Computed values

[PBE0-D3(BJ)//ωB97X-D3(BJ)] electron-induced loss of a singly charged chlorine cation from gas-phase MoO2FCl leaving neutral MoO2F and 2 free electrons (remark: not checked against measurements): thermochemical threshold energy at 0 K = 17.23 eV
[CCSD(T)//ωB97X-D3(BJ)] the gas-phase dissociative electron attachment e⁻ + SnOF2 → SnF2⁻ + O (remark: not checked against measurements): thermochemical threshold energy at 0 K = 0.96 eV
[ωB97M-V//ωB97X-D3(BJ)] TaBr⁻ formation by electron attachment to gas-phase TaBr2 with loss of a neutral bromine atom (remark: not checked against measurements; includes a large, rough spin-orbit shift; a ground state's spin is unsure): thermochemical threshold energy at 0 K = 2.91 eV
[PBE0-D3(BJ)//ωB97X-D3(BJ)] electron-induced loss of a singly charged chlorine cation from gas-phase CoOCl leaving neutral CoO and 2 free electrons (remark: not checked against measurements): thermochemical threshold energy at 0 K = 17.10 eV
[PBE0-D3(BJ)//ωB97X-D3(BJ)] gas-phase dissociative ionization e⁻ + GaH2(NEtMe) → GaH2⁺ + NEtMe + 2 e⁻ (remark: not checked against measurements): thermochemical threshold energy at 0 K = 10.30 eV
[B2GP-PLYP-D3(BJ)//ωB97X-D3(BJ)] gas-phase dissociative ionization e⁻ + Hthd → thd + H⁺ + 2 e⁻, parent molecule: 2,2,6,6-tetramethyl-3,5-heptanedione (enol), thd: the neutral radical of the 2,2,6,6-tetramethyl-3,5-heptanedionato ligand (remark: this method's mean absolute error is over its lab check's limit): thermochemical threshold energy at 0 K = 17.74 eV
[B2GP-PLYP-D3(BJ)//ωB97X-D3(BJ)] gas-phase dissociative electron attachment e⁻ + Ge(vinyl)3 → Ge(vinyl)2⁻ + C2H3 (remark: not checked against measurements): thermochemical threshold energy at 0 K = 1.40 eV
[CCSD(T)//ωB97X-D3(BJ)] gas-phase dissociative electron attachment e⁻ + BMeBr → BBr + CH3⁻ (remark: not checked against measurements): thermochemical threshold energy at 0 K = 2.65 eV